Computed values

## bare molybdenum(110), full inhibitor layer of pyridine (bound by pyridine → C5H4N* + ½ H2), grafting density 4.6 molecules/nm², 1.54 nm² simulation cell
rev-vdW-DF2//r2SCAN+rVV10 results
remark: r2SCAN+rVV10 missed its lab check on layers' densities and losses
mean per-molecule reaction energy (ΔE): -1.75 eV
reaction energy for refilling the vacancy left by the most weakly bound molecule: -0.96 eV

## amorphous SiO₂ with 4.1×10¹⁴ OH/cm², full inhibitor layer of CF3C2H4SH (bound by CF3C2H4SH + OH* → C3H4SF3* + H2O), grafting density 3.4 molecules/nm², 1.45 nm² simulation cell
optB88-vdW//r2SCAN+rVV10 results
remark: r2SCAN+rVV10 missed its lab check on layers' densities and losses; one patch of a glass that a learned potential made; the full layer is unfavourable at 200 °C and 100 Pa; the slab has a lower form; this layer may not form
mean per-molecule reaction energy (ΔE): 0.26 eV
reaction energy for refilling the vacancy left by the most weakly bound molecule: 0.29 eV

## TiN(111) terminated by a full O overlayer where the next N plane would sit, with one H per three O, full inhibitor layer of trimethoxy(propyl)silane (bound by Si(nPr)(OMe)3 + H* → SiC5H13O2* + CH4O), grafting density 1.8 molecules/nm², 1.62 nm² simulation cell
r2SCAN+rVV10 results
remark: this method missed its lab check on layers' densities and losses
mean per-molecule reaction energy (ΔE): -0.84 eV
reaction energy for refilling the vacancy left by the most weakly bound molecule: -0.73 eV

## amorphous Al₂O₃ with 7.2×10¹⁴ OH/cm², full inhibitor layer of trimethoxy(phenyl)silane (bound by SiPh(OMe)3 + H* → SiC8H11O2* + CH4O), grafting density 2.7 molecules/nm², 1.11 nm² simulation cell
HSE06-D3(BJ)//r2SCAN+rVV10 results
remark: r2SCAN+rVV10 missed its lab check on layers' densities and losses; one patch of a glass that a learned potential made; sensitive to the site; the full layer is bonded otherwise than a lone molecule; the slab has a lower form
mean per-molecule reaction energy (ΔE): -0.98 eV
reaction energy for refilling the vacancy left by the most weakly bound molecule: -0.82 eV

## bare Cu(111), full inhibitor layer of aniline (bound by aniline → C6H6N* + ½ H2), 1.48 nm² cell, 5.4 molecules per nm²
RPBE//r2SCAN+rVV10 results
remark: r2SCAN+rVV10 missed its lab check on layers' densities and losses; the full layer is unfavourable at 200 °C and 100 Pa
mean per-molecule reaction energy (ΔE): 1.56 eV
reaction energy for refilling the vacancy left by the most weakly bound molecule: 2.85 eV

## aminated monoclinic HfO2(001), with 3.8 bridging NH2 and 3.8 bridging OH per nm², full inhibitor layer of butanethiol (bound by BuSH + NH2* → C4H9S* + NH3), 1.06 nm² cell, 3.8 molecules per nm²
HSE06-D3(BJ)//r2SCAN+rVV10 results
remark: r2SCAN+rVV10 missed its lab check on layers' densities and losses; the slab has a lower form
mean per-molecule reaction energy (ΔE): -0.58 eV
reaction energy for refilling the vacancy left by the most weakly bound molecule: -0.70 eV

## bare tungsten(110), full inhibitor layer of CF3C2H4SH (bound by CF3C2H4SH → C3H4SF3* + ½ H2), grafting density 6.1 molecules/nm², 1.48 nm² simulation cell
RPBE//r2SCAN+rVV10 results
remark: r2SCAN+rVV10 missed its lab check on layers' densities and losses; its electronic state is in doubt
mean per-molecule reaction energy (ΔE): -0.82 eV
reaction energy for refilling the vacancy left by the most weakly bound molecule: 0.29 eV